Simulation summary

v2-sregTM gives Te6AsP7 (Pm) a theoretical bandgap of 0.00 eV.
hybrid DFT (HSE06) predicts that Rb2TeCl4I2 (I4/m) has a directionally averaged hole effective mass (harmonic mean) of 1.786 m₀.
MS1 gives a neutral Sb vacancy (V_{Sb}) (next to 1 Al and 3 Ga) in AlGa2Sb3 (Cm) (supercell size: 36 atoms, reference: pure elements) (remark: doubtful: it includes the strain energy of another functional's geometry) a formation energy of 3.03 eV.
DFT (LDA) gives Sn incorporated on the Ge sublattice (Sn_{Ge}) in Cu2YMg2Ge2 (R-3m) (site fraction 1/8) an electronic density of states near the Fermi level (within about 0.4 eV) of 0.235 states/eV per atom.
DFT (r2SCAN) gives a neutral interstitial Ar atom (Ar_{i}) in IrThSi3 (I4mm) (-2% biaxial strain in the (001) plane of the ordered structure, 25-atom supercell, referenced to the pure elements) (remark: doubtful: it includes the strain energy of another functional's geometry) a formation energy of 10.59 eV.
DFT (LDA) gives I incorporated on the At sublattice (I_{At}) in PbAt2 (C2/m) (site fraction 1/24) a substitution energy of -0.45 eV.
AM05 gives a neutral Bi vacancy (V_{Bi}) (site 1 of 2) in BiCaO3 (C2/c) (periodic cell with 40 atoms) a theoretical HOMO-LUMO gap of 0.000 eV.
r²SCAN+D3(BJ)-ATM gives Hf incorporated on the Ca sublattice (Hf_{Ca}) in Ca2Sr5 (C2/m) (site fraction 1/8) an electronic density of states near the Fermi level (within about 0.4 eV) of 1.300 states/eV per atom.
DFT-PBEsol predicts that the (110) surface plane of Ti2ZrC3 (I4/mmm) (4.4 Å thick film) has a surface energy σ of 1.85 J m⁻².
DFT-PBEsol gives the (101) surface of WRu3Si2 (P4/mmm) (11.0 Å film) a surface energy σ of 3.06 J m⁻².
hybrid DFT (HSE06) predicts that a neutral Se vacancy (V_{Se}) (next to 2 As) in BaAs2Te2Se6 (P-1) (periodic cell with 33 atoms) has a theoretical maximum gap around the Fermi energy of 0.638 eV and a theoretical HOMO-LUMO gap of 0.638 eV.
hybrid DFT (HSE06) gives Lu incorporated on the La sublattice (Lu_{La}) in CuNiLa2Ge2 (P-6m2) (site fraction 1/8) an electronic density of states near the Fermi level (within about 0.4 eV) of 0.440 states/eV per atom.
AM05 gives a neutral C vacancy (next to 6 Ti) in Ti5TaAl2C4 (P-3m1) (48-atom cell) an electronic density of states near the Fermi level (within about 0.4 eV) of 0.403 states/eV per atom.
hybrid DFT (HSE06) predicts that the (111) surface plane of NiRh3 (Pm-3m) (8.6 Å thick film) (remark: doubtful: the cells may be in different spin or electronic states, so their differences needn't come from the stated change) has an E_vac − EF of 4.83 eV.
DFT-PBEsol gives InAlGa2Mn2 (Amm2) a unit-cell parameter a of 4.207 Å, a b of 5.355 Å, a lattice parameter c of 8.820 Å, a ρ of 6.538 g/cm3, a mean nearest-neighbour distance of 2.517 Å and an average distance from Al to its 10 nearest neighbors of 2.752 Å.
r²SCAN+rVV10 gives a neutral Ge vacancy (V_{Ge}) in natisite-type TiNa2GeO5 (supercell size: 36 atoms, reference: pure elements) a formation energy of 11.71 eV.